First-principles data

m-HfO2, P(O) defect, 4-fold Hf-coordinated O site, mean distance 2.20 Å, total magnetic moment 0 μB for q = +3 and 1 μB for q = +2, metastable configuration for q = +2 | HISS (remark: it has rearranged away from the named sites; one charge is never the lowest (negative U); such values missed their lab check) | relaxation energy (charge +3, from the geometry of charge +2): 1.27 eV | Huang Rhys factor (charge +3, from the geometry of charge +2): 42 | effective phonon energy (charge +3, along the +3/+2 configuration coordinate): 26 meV | relaxation energy (charge +2, from the geometry of charge +3): 1.12 eV | Huang Rhys factor (charge +2, from the geometry of charge +3): 35 | effective phonon energy (charge +2, along the +3/+2 configuration coordinate): 27 meV